Calculated properties

r2SCAN run on CrB-type ThPt finished: calculated band gap = 0.0 eV; vs experiment: band gap 0 eV (B_f, a metal, no gap)
r2SCAN+U run on CoAl3O6 in R3 finished: bulk elastic modulus = 259 GPa
r2SCAN run on Al1 In1 O3 in P63/mmc, #194 finished: crystallographic density Dx = 5.80 g/cm3, E_hull (compound itself excluded from the hull) = 32 meV/atom, E_coh per atom = 5.45 eV/atom
r2SCAN run on scheelite-type LiBiF4 finished: shear modulus of elasticity = 27 GPa, E-modulus = 72 GPa